DFT results

B2GP-PLYP-D3(BJ)//ωB97X-D3(BJ) predicts that the gas-phase dissociation HCNH → HNC + H (parent molecule: iminomethyl radical) (remark: not checked against measurements) has a bond dissociation energy at 0 K of 1.36 eV.

HSE06 gives substitutional Si on the F site (Si_F) in rhombohedral YOF in R-3m (remark: an unsure finite-size correction; the host's gap may be too narrow) a transition level above valence band (+5/+3) of 3.50 eV and a transition level below conduction band (+5/+3) of 3.13 eV.

RPBE ΔSCF on r²SCAN+rVV10 geometries predicts that a surface Ti atom (bonded to 5 N, and to Cl of the adsorbate; 0.1 Å above the adsorbate-free surface's top heavy atom) beside the adsorbed product of the step HfCl4 → HfCl3* + Cl* on bare TiN(100) (coverage 0.86 per nm²) (remark: its lab check passed, but had no case like this; the program warned about the relaxation's electronic state; the product may have lower forms) has a core-level Ti 2p3/2 binding-energy shift (relative to the substrate's own line) of 0.44 eV.

PBEsol on r²SCAN geometries predicts that Co_Zn at the (11-20) prismatic stacking fault in ZnO in P6_3mc (with a shift of 1/2[1-101], charge 0) (remark: not checked against measurements) has a segregation energy (on the site nearest the fault plane, negative if bound) of -0.062 eV.

LAK on r²SCAN geometries predicts that an O atom (bonded to 1 Ga and 2 Zn; to 1 In, 1 Ga and 2 Zn without the defect; 3.24 Å from the defect) at an O vacancy holding two H (charge +2; as one H on metal and a hydroxyl; the missing O was bonded to 3 In and 1 Zn; nearest metals In at 1.8 Å, Zn at 2.0 Å, In at 2.4 Å, In at 2.6 Å and Ga at 3.5 Å) in amorphous InGaZnO4 (remark: such values missed their lab check; a learned potential made the glass; includes a lasting rearrangement of the glass) has a quadrupole coupling C_Q of ¹⁷O of 3.40 MHz.

r2SCAN predicts that Bi on Al's site in wurtzite AlN in P63mc has a local moment on the Bi atom (charge -1, in its PAW sphere) of 0.35 μB.

r²SCAN+rVV10//rev-vdW-DF2 predicts that the reaction RuCl4* + AlH3* → AlH3Cl* + RuCl3* on Al-terminated RuAl(100) (remark: the same calculation in rev-vdW-DF2 missed its lab check) has an activation barrier from the separately adsorbed reactants of 0.67 eV.

ωB97M-V//ωB97X-D3(BJ) predicts that the gas-phase dissociation IrI(CO)3⁺ → Ir(CO)3⁺ + I (remark: not checked against measurements) has a dissociation energy at 0 K of 1.93 eV.

ωB97M-V//ωB97X-D3(BJ) predicts that the GeCl2(NiPr2)⁻ + Cl dissociation channel of isolated GeCl3(NiPr2)⁻ (remark: not checked against measurements) has a dissociation energy at 0 K of 2.06 eV.

r²SCAN + T-matrix and Boltzmann transport gives a substitutional Ca atom (Ca_Si) in Si (charge +1, 1 unpaired electron, Ca relaxed off the site, no free-carrier scattering, 1e20 defects/cm³) (remark: this method missed its lab check on dopants that give free carriers; leaves out scattering by the defect's spin or reorientation; rough, as its spin state depends on the k-points; rough, as an atom is too loosely held to be harmonic; its structure depends on the supercell's size) a mean phonon-defect scattering rate from the force-constant change alone (1 THz) of 70 ns⁻¹, a mean phonon-defect scattering rate from the force-constant change alone (1.5 THz) of 200 ns⁻¹, a mean phonon-defect scattering rate from the force-constant change alone (2 THz) of 15 ns⁻¹, a mean phonon-defect scattering rate from the force-constant change alone (3 THz) of 100 ns⁻¹, a mean phonon-defect scattering rate from the force-constant change alone (4 THz) of 190 ns⁻¹ and a mean phonon-defect scattering rate from the force-constant change alone (6 THz) of 180 ns⁻¹.

r2SCAN gives o-HfO2 (Pca2₁, polar) ((001) film at +2% biaxial strain, uniform polarization reversal through the tetragonal structure) (remark: not checked against measurements; the tetragonal structure is no minimum here, so the path may pass by others) a switching barrier of 82.1 meV per formula unit and a spontaneous polarization (half the charge switched along c) of 43.9 μC/cm².

r2SCAN predicts that a Zn atom (neighbours O at 1.93, 1.98, 1.98 and 1.99 Å; nearest metal Zn at 2.89 Å; 4.16 Å from the defect) at interstitial H (charge 0; as H on metal; nearest metals Zn at 1.7 Å, Zn at 1.8 Å, Zn at 3.1 Å, Zn at 3.3 Å and Ga at 3.3 Å) in amorphous Ga-Zn-O with Ga:Zn = 1:5 (remark: a learned potential made the glass; the structure isn't a minimum in HSE06; this form is never the stable one in HSE06) has a net s spin on the atom (in its PAW sphere) of -0.004 electrons, a net p spin on the atom (in its PAW sphere) of 0.001 electrons and a net d spin on the atom (in its PAW sphere) of 0.018 electrons.

HSE06 ΔSCF on r²SCAN+rVV10 geometries predicts that a C atom (in C6H17HfN2O2; bonded to 2 H, N and C; one of 2 alike) of the adsorbed product of the step O-Hf(NEtMe)3* + H2O2 → O-Hf(NEtMe)2(OOH)* + HNEtMe (earlier: Hf(NEtMe)4 binds at O-H and loses NEtMe as HNEtMe) on α-cristobalite SiO2(101) surface with 4.9 single silanol groups per nm² (coverage 0.61 per nm²) (remark: its lab check passed, but had no case like this; the product may have lower forms) has a core-level C 1s binding energy (from the vacuum level of the adsorbate-free surface, calibrated to one measured line) of 290.66 eV.

PBE0-D3(BJ) predicts that the gas-phase reaction ZrCl3(NHMe) → ZrCl3 + NHMe (remark: not checked against measurements) has a bond dissociation enthalpy at 298 K of 383.1 kJ/mol and a reaction entropy at 298 K and 1 bar of 164 J/(mol K).

HSE06 on r²SCAN geometries gives an O atom (bonded to 3 Ga; 2.84 Å from the defect) at an O vacancy (charge +2; the missing O was bonded to 2 In and 2 Zn; nearest metals Zn at 2.2 Å, Zn at 2.7 Å, In at 2.9 Å, Ga at 3.1 Å and Ga at 3.1 Å) in a-InGaZnO (In:Ga:Zn = 3:1:1) (remark: such values missed their lab check; a learned potential made the glass) a quadrupole coupling C_Q of ¹⁷O of 5.76 MHz.

ωB97M-V//PBE0-D3(BJ) predicts that the gas-phase reaction Zr(MeCp)(NH2)3 → Zr(MeCp)(NH2)2 + NH2 (remark: not checked against measurements) has a bond dissociation enthalpy at 298 K of 396.6 kJ/mol, a Gibbs energy of reaction at 298 K and 1 bar of 345 kJ/mol, a Gibbs energy of reaction at 500 K and 1 bar of 311 kJ/mol and a Gibbs energy of reaction at 700 K and 1 bar of 278 kJ/mol.

r2SCAN predicts that interstitial hydrogen near the interface between amorphous Al2O3 and the underlying amorphous InGaZn4O7 (3.9 Å into the amorphous Al2O3 from interface 1, bonded to 1 O at charge +1, bonded to 2 Al at charge -1) (remark: one site in one model; a metastable level in HSE06; the same calculation in HSE06 missed its lab check) has a transition level above valence band of amorphous InGaZn4O7 (0/-1) of 0.97 eV.

r2SCAN predicts that an O vacancy with added Cl near the interface of amorphous SiO2 on amorphous InGaZnO4 (model 2) (3.2 Å into the amorphous InGaZnO4 from interface 1) (remark: one site in one model; shallow levels aren't counted) has a stable charge across the gap of amorphous InGaZnO4 of 1 e.

LAK on r²SCAN geometries predicts that an O atom (bonded to 1 In and 2 Ga; 2.31 Å from the defect) at an O vacancy holding two H (charge +2; as one H on metal and a hydroxyl; the missing O was bonded to 1 In and 2 Ga; nearest metals Ga at 1.8 Å, Ga at 1.9 Å, In at 2.4 Å, Ga at 3.4 Å and In at 3.8 Å) in amorphous In-Ga-O with In:Ga = 1:1 (remark: such values missed their lab check; a learned potential made the glass) has a quadrupole coupling C_Q of ¹⁷O of 4.00 MHz.

PBEsol on HSE06 geometries gives substitutional O on the P site (O_P) in GaP (charge 0, spin 1/2, about C3v symmetry, nucleus: P with 4 Ga at 2.35 to 2.36 Å, 2.36 Å from the atom with the most spin, mean of 3 alike) (remark: the isotropic part lacks core polarization; in a test radical the isotropic part was over 25% off the all-electron value) an isotropic ³¹P hyperfine coupling a of 56.1 MHz and an axial ³¹P hyperfine coupling b (A∥ = a + 2b) of 11.9 MHz.

ωB97M-V//ωB97X-D3(BJ) predicts that the gas-phase EI fragmentation SiCl2(OSiH3) + e⁻ → [SiCl(OSiH3)]⁺ + Cl + 2e⁻ (remark: not checked against measurements) has a thermochemical threshold energy at 0 K of 11.76 eV.

transition-state theory on r²SCAN+rVV10 gives the reaction O-[C4H12NSi]* + MoOCl4 → O-MoOCl3* + [C4H12NSi]Cl at a full inhibitor layer of bis(dimethylamino)dimethylsilane (bound by SiMe2(NMe2)2 + H* → SiC4H12N* + C2H7N; 1.8 per nm²), less one molecule per cell, on amorphous Al2O3 surface with an OH density of 7.2 nm⁻² (1.11 nm² cell, gas at 10 Pa) (remark: not checked against measurements; an unconfirmed saddle; one patch of a glass that a learned potential made; other bonds change too; the slab has a lower form; with estimated vibrations) a log10 of the prefactor of the reaction from the adsorbed state in s⁻¹ (400 °C) of 12.6 and a log10 of the rate constant of the reaction from the adsorbed state in s⁻¹ (400 °C) of 8.5.

ωB97X-D3(BJ) gives an intermediate in the gas-phase ligand-exchange reaction AlH(CH3)2 + AlCl3 → AlH(CH3)Cl + Al(CH3)Cl2 (singlet, with both the old and the new bonds) an entropy at 298 K and 1 bar relative to the separated reactants of -178.6 J/(mol K), a Al-Al distance (additional bond between the two reactants) of 2.76 Å, a Al-Al Mayer bond order (additional bond between the two reactants) of 0.16 and a total Hirshfeld charge on the first reactant's atoms of 0.09 e.

CCSD(T)//ωB97X-D3(BJ) gives the reaction SnF3(OH)(g) + e⁻ → SnF3(g) + OH⁻(g) (remark: not checked against measurements) a thermochemical threshold energy at 0 K of 2.00 eV.